| crystal | symmetry | case | method | remark | result |
|---|---|---|---|---|---|
| a-SiO2 with 4.1 OH/nm² | - | etch step (*O)3SiF + HCl(g) → (*O)2SiClF + *OH (HCl breaking the Si-O back bond), at a site where one Si atom starts bonded to F at 1.59, O at 1.60, O at 1.63, O at 1.63 Å, 1.45 nm² cell | r²SCAN+rVV10 | one patch of a glass that a learned potential made; one site of one small amorphous model; the reference surface relaxed to a lower form; the surface is metastable, as it has a lower form | ZPE correction to the activation energy from the adsorbed state 0.02 eV; ZPVE correction to the saddle-point energy relative to isolated reactants 0.07 eV; ΔZPE of adsorption before reaction 0.05 eV; zero-point correction to ΔEr, infinitely separated reactants to product 0.11 eV |
| single adatom of Cu on Mo(110) with one quarter of its top-layer sites taken by Sn | - | - | GGA-PBEsol | not checked against measurements; the added element's arrangement is assumed | hopping diffusion barrier E_hop along the lowest-barrier direction 0.697 eV |
| loss of one H atom from adsorbed CH2N to the surface, forming HCN* and H*, on Al-terminated CuAl2(001) (θ phase) | - | - | r²SCAN+rVV10//rev-vdW-DF2 | not checked against measurements; the surface itself rearranges | surface reaction energy ΔE, each adsorbate in its own cell 1.16 eV |
| amorphous indium gallium zinc oxide with an atomic ratio of In:Ga:Zn = 4:2:3 | - | O atom (bonded to 4 In; 2.99 Å from the defect) at an O vacancy (charge 0; the missing O was bonded to 3 In and 1 Zn; nearest metals In at 1.8 Å, Zn at 1.8 Å, In at 2.5 Å, In at 3.1 Å and Zn at 3.6 Å) | r²SCAN | such values missed their lab check; a learned potential made the glass | C_Q(¹⁷O) -3.18 MHz; EFG asymmetry parameter η 0.36 |
| bond scission of adsorbed C2H6 that gives C2H5* and H* on ruthenium (0001) | - | - | harmonic transition-state theory on RPBE//rev-vdW-DF2 | - | log10 of the reverse rate constant in s⁻¹ at 300 °C, per site at unit coverages 7.1; log10 γ at 300 °C, γ = reaction probability per gas-surface collision -10.8 |
| zinc-blende InP | F-43m | interstitial H next to interstitial H, in its lowest form at each charge | DD-r²SCAN | the pair may not be bound | transition level (+2/0) above Ev 0.15 eV; d(ET − EV)/dp, +2/0 level -71 meV/GPa; pressure coefficient of EC − ε(+2/0) 159 meV/GPa |
| amorphous Si3N4 with 4.3 NH2 and 4.3 NH per nm² | - | tetrakis(tert-butoxo)hafnium adsorbed on a full inhibitor layer of acetic acid (bound by AcOH + NH2* → C2H3O2* + NH3; 4.3 per nm²), 1.16 nm² cell | transition-state theory on r²SCAN+rVV10 | not checked against measurements; crowded by its periodic images; one patch of a glass that a learned potential made; the slab has a lower form; with estimated vibrations | Arrhenius activation energy of molecular desorption at 250 °C 0.85 eV; log10(A_des / s⁻¹) for molecular desorption at 250 °C 20.8; log10 of the first-order rate constant for molecular desorption in s⁻¹ at 150 °C 10.7; log10 of the first-order rate constant for molecular desorption in s⁻¹ at 250 °C 12.6 |
| wurtzite GaN | P63mc | K on Ga's site, net spin 2 μB at charge 0 and 1 μB at charge -1 | HSE | the spin is unsure | acceptor level (0/−1) above Ev 1.17 eV; acceptor level (0/−1) below Ec 2.05 eV |
| free-standing (110) slab of monoclinic (P21/c) HfO2 with 8 cation layers | - | with 3 HCl taken up on each face per 38 Å² cell | LDA on r²SCAN+rVV10 geometries | not checked against measurements; some molecules are loosely bound and turn easily; sensitive to the arrangement of H | absolute electrostatic potential energy difference between the vacuum regions on either side of the slab 0.04 eV |
| Al occupying Ni sites at a symmetric tilt boundary in CsCl-type NiAl (Σ = 5, boundary plane (210), tilt axis [001]) | - | 1.36 solute atoms per nm² | r²SCAN | not checked against measurements | segregation energy from the same sort of site in bulk NiAl (negative if bound) at the most stable site -1.10 eV |
| Rh_5 on NH-terminated TiN(111), NH filling every site of the next N layer | - | lowest form found, unreacted with the surface | r²SCAN+rVV10 | this method missed its lab check; rests on an intact structure that is metastable against reacting with the surface; an idealized termination | energy released per atom when isolated adatoms aggregate into the cluster (positive if exothermic) 0.96 eV; E_(N−1) + E1 − EN (adsorbed clusters and isolated adatom) 1.62 eV; energy per atom relative to the bulk metal 2.55 eV; Eb/n relative to isolated gas-phase atoms (positive = bound) 3.24 eV; fragmentation energy into adsorbed clusters of 3 and 2 atoms 3.13 eV |
| Hf0.5Zr0.5O2:Ba (6.25 cat%) in the monoclinic P21/c phase with compensating V_O on 3.12% of sites | - | clamped to the polar phase's (001) plane at -2% biaxial strain, in its own lowest orientation, one quasi-random Hf15Zr15Ba2O62 cell | LDA | not checked against measurements | average clamped static dielectric constant 18.1; static relative permittivity perpendicular to the film plane, strain held fixed, long axis along the normal and twofold axis lying in the plane 16.0; average ion-clamped dielectric constant ε∞ 5.16; minimum principal value of the static relative permittivity tensor at fixed strain 15.5; intermediate principal static dielectric constant (strain-clamped) 19.1; largest eigenvalue of the static dielectric tensor at fixed strain 19.7 |
| amorphous indium gallium zinc oxide with an atomic ratio of In:Ga:Zn = 1:2:1 | - | H atom (neighbours Ga at 1.65 Å (which has 4 O), In at 2.13 Å (5 O), In at 2.44 Å (5 O); nearest O at 2.39 and 2.41 Å) at interstitial H (charge -1; as H on metal; nearest metals Ga at 1.7 Å, In at 2.1 Å, In at 2.4 Å, Zn at 2.8 Å and In at 3.0 Å) | HSE06 on r²SCAN geometries | such values missed their lab check, which had only other elements; a learned potential made the glass; usually not the lowest form at this charge; includes a lasting rearrangement of the glass | ²H quadrupole coupling C_Q (eQV_zz/h) 0.042 MHz; EFG asymmetry parameter η 0.84 |
| aqueous half-reaction [Cu(C2H3N3)(H2O)5]²⁺ + e⁻ ⇌ [Cu(C2H3N3)(H2O)2]⁺ + 3 H2O | - | ligand, in any protonation state: 1,2,4-triazole | PBE0-D3(BJ)/SMD//B3LYP-D4 with 12 explicit outer waters | the method's mean absolute error on like measurements is 0.19 V; a structure keeps a stray imaginary mode | standard-state reduction potential referenced to SHE 0.43 V |
| amorphous In-Ga-Zn oxide (In:Ga:Zn = 1:1:2) | - | Ga atom (bonded to 4 O; to 5 O without the defect; 2.46 Å from the defect) at an O vacancy holding one H (charge +1; as H on metal; the missing O was bonded to 1 In, 1 Ga and 2 Zn; nearest metals Zn at 2.0 Å, Zn at 2.0 Å, In at 2.2 Å, Ga at 2.5 Å and Zn at 3.4 Å) | r²SCAN | not checked against measurements; a learned potential made the glass; without the cell's charged background, about 0.2 eV higher per unit of positive charge; with the core hole its sign may differ | initial-state Ga 1s core-level binding energy shift relative to the Ga average in the defect-free film 0.59 eV; Ga 1s BE shift (initial state only, same atom, defective minus pristine) 0.17 eV |
| the gas-phase dissociation Ta(NtBu)(OH)⁺ → Ta(OH) + NtBu⁺ (rearranged) | - | - | ωB97M-V//ωB97X-D3(BJ) | not checked against measurements | dissociation energy at 0 K 5.25 eV |
| the gas-phase reaction SiH3(NEtMe) → SiH3 + NEtMe | - | - | a collision-limit estimate on ωB97M-V//PBE0-D3(BJ) | not checked against measurements | log10 of the upper limit to the high-pressure-limit rate constant (s⁻¹) at 200 °C -22.5; log10 of the upper limit to the high-pressure-limit rate constant (s⁻¹) at 300 °C -15.3; log10 of the upper limit to the high-pressure-limit rate constant (s⁻¹) at 400 °C -10.3 |
| 2H-MoSe2 (P63/mmc) with Ta on 3.12% of the Mo sites (5.0×10²⁰ cm⁻³) | - | bulk layered crystal, periodic array of neutral dopants, at the undoped r2SCAN+rVV10 lattice, no spin-orbit coupling | TASK on r²SCAN+rVV10 geometries | the same calculation in HSE06 missed its lab check; the sampled k-points may miss some valleys | optical mass of the pristine host at the same hole density with compensating jellium 0.950 m_e; unscreened Drude plasma frequency of the pure host with equivalent jellium-compensated hole doping 0.856 eV |
| reaction Ti(cyclo[CCHCHCHCH])(Cp)* → Ti(Cp)* + cyclo[CCHCHCHCH]* on Si-terminated C54-TiSi2(111) | - | - | harmonic transition-state theory on RPBE//rev-vdW-DF2 | the surface itself rearranges | log10 of the reverse rate constant in s⁻¹ at 300 °C, per site at unit coverages 5.4 |
| amorphous In-Ga-Zn oxide (In:Ga:Zn = 3:1:2) | - | O atom (bonded to 2 In, 1 Ga and 1 Zn; 3.18 Å from the defect) at an O vacancy holding one H (charge +1; as H on metal; the missing O was bonded to 2 In and 1 Ga; nearest metals In at 2.0 Å, In at 2.4 Å, Ga at 2.4 Å, Ga at 3.2 Å and Zn at 3.5 Å) | HSE06 on r²SCAN geometries | such values missed their lab check; a learned potential made the glass | C_Q(¹⁷O) 3.53 MHz |
| Cu4La5P4O4Cl2 | I4/mmm | r2SCAN structure | PBEsol + Boltzmann transport with a constant mean free path | not checked against measurements | transverse ordinary magnetoresistance Δρ/ρ0 (three-axis mean, B × mean free path = 100 T·nm) 5.9 %; transverse ordinary magnetoresistance Δρ/ρ0 (three-axis mean, B × mean free path = 1000 T·nm) 140 %; orbital Δρ/ρ (B ∥ I, three-axis average, Bℓ = 100 T nm) 0.14 %; orbital Δρ/ρ (B ∥ I, three-axis average, Bℓ = 1000 T nm) 0.89 % |
| elementary step *N2H4 → 2 *NH2 on Rh(111) in the presence of 3.0 preadsorbed CH2CHCH2 species per nm² | - | 1.01 nm² cell | optB88-vdW//rev-vdW-DF2 | not checked against measurements | surface reaction energy ΔE, each adsorbate in its own cell -1.40 eV |
| third transition state in the aqueous oxidation of the Ge-Si bond of GeHF2-SiH3 (a cluster model of SiGe) by HO2⁻ | - | 3 further explicit waters, etchant at 1 mol/L, multistep oxidation; at this point: Ge-O forms and O-O breaks | B3LYP-D4/C-PCM | - | Ge–Si distance to the leaving group 4.563 Å; absolute value of the imaginary frequency 428 1/cm; forming Ge–O bond distance 2.572 Å; angle of the bond being formed to the leaving-group bond 27 degrees |
| second intermediate species in Si–N bond rupture via H3PO4 attack on Si(NH2)2F-NH2 (a molecular model of silicon nitride) in water | - | 3 further explicit waters, etchant at 1 mol/L, associative path; at this point: adduct | B3LYP-D4/C-PCM | - | Si–N distance to the leaving group 1.924 Å; d(Si–O) of the new bond 1.655 Å; angle between the newly formed bond and the leaving-group bond 91 degrees |